Calculated properties

| compound | system | theory | remark | domain-wall binding energy of the defect (positive = bound) [eV] | absolute energy difference between the two domains [eV] |
|---|---|---|---|---|---|
| hafnium substituted for titanium at the head-to-tail 90° (101) domain boundary in tetragonal PbTiO₃ | defect at (0.5, 0.5, 0.5) in the nonpolar prototype cell, charge 0, areal density on the wall of 1 per 89 Å² | LDA on r²SCAN+rVV10 geometries | not checked against measurements | 0.137 | 0.004 |